With r2SCAN+rVV10 and r2SCAN, we obtain for Ba4PdP2 (#122) (remark: signs depend on the cell's orientation) a d14 of -5.3 pC/N and a d36 of 19.4 pC/N.